{"formula": "Al5GeSe4", "sg": "P31m", "xc": "r²SCAN", "calculated density [g/cm³]": 3.46, "decomposition energy ΔEd (compound minus competing phases) [meV atom⁻¹]": 91, "cohesive energy of the solid [eV atom⁻¹]": 3.82, "electronic density of states at the Fermi level N(EF) [per eV per atom]": 0.08}
{"formula": "Na5TlC12(BH4)2", "sg": "P-3m1", "xc": "r²SCAN+rVV10", "calculated density [g/cm³]": 2.58, "decomposition energy ΔEd (compound minus competing phases) [meV atom⁻¹]": 37, "cohesive energy of the solid [eV atom⁻¹]": 4.87, "electronic density of states at the Fermi level N(EF) [per eV per atom]": 0.19}